* ZrPtPb (space group F-43m): PBE computed energy band gap 0.82 eV